Calculated properties

Crystal, Space group, Functional, Result, measured
cubic CdTe, -, r2SCAN+D4, density 5.72 g/cm³; energy above competing phases -310 meV/atom, "density = 5.85 g/cm³ (polycrystal, hot-pressed)"
TiVO4, P2_12_12_1, HSE06, volume 8.9 Å³/atom, -